Computed values

GW (G0W0 from PBE) predicts that PbSiP2 (space group P3m1) (+1.6% biaxial strain in the (0001) plane) has a computed band gap of 0.7 eV.